MgReO3 (No. 2) by HSE06 → net moment 0.00 μB per atom
YAl3O6 (No. 15) by DD-RSH-CAM with spin-orbit coupling → calculated excess of the least direct gap over the band gap by DD-RSH-CAM 0.28 eV
CaAg4O3 (P-3m1) by r²SCAN → volume 14.3 Å³ per atom
Mn2Au3 (No. 139) by r²SCAN → bulk modulus 127 GPa
AuGaSiO5 (C2/m) by r2SCAN+rVV10 → net moment 0.00 μB per atom
Ba2CaMnSe4 (No. 36) by r²SCAN → net moment 0.00 μB per atom
NaHf2O3(BO3) (No. 7) by r²SCAN → energy of formation -3.14 eV per atom
VPd5Cu2 (P4/mmm) by r²SCAN → volume 13.9 Å³ per atom
Al3OF7 (No. 5) by GW (G0W0@r2SCAN) → calculated band gap 10.65 eV
PtInSi2 (No. 11) by r²SCAN → density 8.01 g/cm³, energy above competing phases 49 meV/atom, cohesive energy 4.71 eV/atom, states at Fermi level 0.23 per eV per atom
Ba2CuCoN2 (No. 14) by r²SCAN (remark: the magnetic order is undecided) → largest atomic moment 1.50 μB, magnetisation 0.00 T
Zn2PdIrS5 (No. 4) by r2SCAN+rVV10 → density 6.05 g/cm³, energy above competing phases 92 meV/atom, cohesive energy 4.04 eV/atom
Ag2Zn2SiO5 (No. 173) by r²SCAN → volume 13.2 Å³ per atom
MgFeVO4 (No. 74), start: HSE06 by spin-polarised G0W0@HSE06 (with r2SCAN+U's spin-orbit coupling added) → band gap by G0W0 from HSE06 with spin-orbit coupling 2.44 eV, splitting of the conduction edge between the spins by G0W0 from HSE06 with spin-orbit coupling 1.20 eV, margin from the conduction edge up to the lowest empty d level by G0W0 from HSE06 with spin-orbit coupling 0.00 eV
Mg10Mn2V3O15 (No. 8) by r2SCAN+U → largest atomic moment 4.20 μB, magnetisation 0.00 T, lead of parallel spins over the best other order -118 meV per magnetic atom
NiMnTi2O6 (No. 146) by r2SCAN+U → largest atomic moment 4.13 μB, magnetisation 0.33 T, lead of parallel spins over the best other order -24 meV per magnetic atom
Li4Mg3HgHf2O10 (No. 5) by HSE06 → calculated band gap 4.10 eV
BeAlBO4 (No. 62) by r²SCAN → shear modulus 181 GPa, Young's modulus 435 GPa
TeO3 (C2) by DD-r2SCANH with spin-orbit coupling → excess of the least direct gap over the band gap by DD-r2SCANH 0.14 eV
Mg3B2N4 (I-4) by r²SCAN → density 2.18 g/cm³, cohesive energy 5.13 eV/atom
KAgNiF6 (No. 216) by r2SCAN+U → calculated least direct gap 0.97 eV, calculated band gap with spin-orbit coupling 0.48 eV
Th3BiSb3 (R3c), (11-23) surface by r2SCAN+rVV10 → surface energy 1.14 J/m²
Cd4AlPTe4 (No. 4) by r2SCAN+rVV10 → energy of formation -0.53 eV per atom
MgGa2TiO6 (No. 13) by r²SCAN → volume 10.4 Å³ per atom
Ga2Si (No. 13) by r²SCAN → density 4.71 g/cm³, energy above competing phases 30 meV/atom, cohesive energy 3.42 eV/atom, states at Fermi level 0.13 per eV per atom
VFeSi (Pnma) by r²SCAN → calculated band gap 0.00 eV
Nb3Ni2Si3 (No. 63), (010) facet, no spin by r²SCAN → surface energy 2.55 J/m²
NbSiO4 (No. 1) by r²SCAN → volume 13.7 Å³ per atom
Lu5Cu3O12 (I213) by r2SCAN+U → net moment 0.00 μB per atom
Li2WTcO6 (No. 146) by r2SCAN+U → shear modulus 103 GPa, Young's modulus 253 GPa
Cu3Au-type HfPt3, (111) facet by r²SCAN → work function 5.16 eV
Be4SiN4 (No. 186) by r²SCAN → bulk modulus 224 GPa